First-principles data

formula & symmetry & system & functional & remark & result & measured \\
\hline
Cs2NaTlF6 & Fm-3m & neutral Na vacancy, 40-atom cell, from the pure elements & GGA-PBEsol & - & defect formation enthalpy ΔH_f 6.31 eV & - \\
Hf6PdAs2 & P31m & Ta_Hf center (4-fold site), 1 of 18 replaced & GGA-PBEsol & - & substitutional energy 0.55 eV & - \\
CoNiAs(110) surface & F-43m & 3.8 Å thick layer & HSE03 & doubtful: it includes the strain energy of another functional's geometry & γ_surf 1.40 J m⁻² & - \\
2H-MoSe2 & P63/mmc & Zr substituting for Mo, 1 in 8 & GGA-PBEsol & doubtful: it includes the strain energy of another functional's geometry & substitutional energy -0.77 eV & - \\
Y2MnGa3(10-10) surface & P6_3/mmc & 14.3 Å thick layer & MACE-MPA-0 (machine-learned potential) & - & γ_surf 1.10 J m⁻² & - \\
LiFeW2O8 & C2/c & Sn_Fe center, 1 of 4 replaced & vdW-DF2 & not the ground state; doubtful: it includes the strain energy of another functional's geometry & substitutional energy -0.83 eV & - \\
Ti2Ni3Si4 & P-3m1 & - & GGA-PBEsol & - & average volume per atom 13.9 Å³/atom & - \\
HfZrSn2S8 & I-4m2 & (100) surface, 12.5 Å film & GGA-PBEsol & - & ionization potential (IP) 5.98 eV & - \\
AgRhAl4Cu4 & P4/m & - & PET-MAD-S 1.6 (machine-learned potential) & - & average volume per atom 13.2 Å³/atom & - \\
HfSnGe2O8 & Pm & F substituting for O (site 6 of 8), 1 in 32 & GGA-PBEsol & - & substitutional energy 0.13 eV & - \\
Mg2AuAg(110) surface & Fm-3m & 18.5 Å thick layer & MS-PBEl & doubtful: it includes the strain energy of another functional's geometry & γ_surf 0.92 J m⁻² & - \\
AuAg5Zn6(100) surface & C2/m & 6.8 Å thick layer & r²SCAN & doubtful: the k-mesh, or the interpolation on it, may be too coarse & near-Fermi-level density of states (DOS, window half-width ≈ 0.2 eV) 0.374 states/eV per atom & - \\
Au6Cu3Ga2 & P-1 & - & TM & - & near-Fermi-level density of states (DOS, window half-width ≈ 0.4 eV) 0.290 states/eV per atom & - \\
MnPd4Cu2Ni2 & Imm2 & - & r²SCAN & - & net spin moment 0.71 Bohr magnetons per atom & - \\
MoReS2Te2 & P3m1 & Nb_Re center (site 1 of 2), 1 of 6 replaced & LDA & doubtful: it includes the strain energy of another functional's geometry & substitutional energy -3.23 eV & - \\
SnS (tin monosulfide) & Cmc2_1 & freestanding sheet, 1 ML & LDA & - & ionization potential (IP) 4.89 eV & SnS (Pnma): ionisation energy 4.71 eV (single crystal, 300 K, XPS) \\
Ti2Rh6B & Fm-3m & O_i^0 center, 36-site supercell, all Δμ = 0 relative to the elemental phases & optPBE-vdW & doubtful: it includes the strain energy of another functional's geometry & defect formation enthalpy ΔH_f -0.08 eV & - \\
Cs4RbKSb2 & P-6m2 & neutral antisite K on the Rb sublattice, 32 atoms per supercell & B3PW91 & - & calculated max. energy gap near E_F 1.121 eV; calculated E_gap (HOMO-LUMO) 1.121 eV & - \\
Na2AgTlF6 & R3 & Sn_Tl center, 1 of 4 replaced & WC & doubtful: it includes the strain energy of another functional's geometry & substitutional energy -2.61 eV & - \\
SrIr2SnSb & P4/nmm & As substituting for Sn, 12.5% As & r²SCAN & - & a 4.447 Å; lattice parameter c 10.99 Å; average distance from the dopant site to its 4 nearest neighbors 2.525 Å; per-atom volume change ΔV/V_0 -0.848 % & - \\
Fe3Co3PdNi9 & Pm & Au_Co center (next to 1 Co, 2 Fe, 7 Ni and 2 Pd), 1 of 6 replaced & r²SCAN & - & a 7.102 Å; b-axis length 3.577 Å; lattice parameter c 7.146 Å; average distance from the dopant site to its 12 nearest neighbors 2.617 Å; per-atom volume change ΔV/V_0 1.999 % & - \\
PtNi2CuAl4 & Pmmm & neutral Cu-on-Al antisite, 32-atom cell & r2SCAN+rVV10 & - & near-Fermi-level density of states (DOS, window half-width ≈ 0.4 eV) 0.343 states/eV per atom & - \\
GeSi2 & I41/amd & neutral H interstitial, 30-atom cell, Ge-rich & HSE & doubtful: it includes the strain energy of another functional's geometry & defect formation enthalpy ΔH_f 1.88 eV & - \\
Ba3NiO4 & R-3c & Al_Ni center, 1 of 4 replaced & r2SCAN+rVV10 & - & total spin magnetic moment of the cell 5 μ_B; maximum spin magnetic moment on a single atom 1.304 μ_B & - \\
ordered W2SnTe0.5S3.5Se2 & P1 & widely separated impurity pair & optB88-vdW & doubtful: it includes the strain energy of another functional's geometry & pair association energy (negative favors association) 0.215 eV & - \\
SrCo2Ga3 & Cmcm & Ni_Co center, 1 of 8 replaced & SCAN+rVV10 & - & near-Fermi-level density of states (DOS, window half-width ≈ 0.4 eV) 0.639 states/eV per atom & - \\
Ag2GaAlO4 & I-4 & Zn substituting for Ga, 1 in 4 & r2SCANh & - & calculated max. energy gap near E_F 1.240 eV; calculated E_gap (HOMO-LUMO) 0.000 eV; total spin magnetic moment of the cell 1 μ_B; maximum spin magnetic moment on a single atom 0.108 μ_B & - \\
IrCu & - & (110) film, about 8 Å thick ({110} on the underlying tetragonal axes), with Ni for the outermost Cu & BEEF-vdW & doubtful & work function Φ 5.43 eV & - \\
Ir4Ni(100) surface & I4/m & 8.9 Å thick layer & vdW-DF-cx & - & near-Fermi-level density of states (DOS, window half-width ≈ 0.2 eV) 1.321 states/eV per atom & - \\
Ru3PtGeSi3(110) surface & P4mm & 8.5 Å thick layer & GGA-PBEsol & - & calculated electronic band gap 0.00 eV & - \\
Pd3NiGa4 & R3 & - & PBEsol+DMFT & - & largest persistent d-electron local moment in the paramagnet 0.049 μ_B; largest instantaneous d-shell magnetic moment 0.980 μ_B & - \\
Sc3O(11-20) surface & P6_322 & 8.4 Å thick layer & r²SCAN & - & mean nearest-neighbour distance 2.153 Å; vertical distance between the film's topmost and bottommost nuclei 7.206 Å; min. internuclear distance 2.040 Å & - \\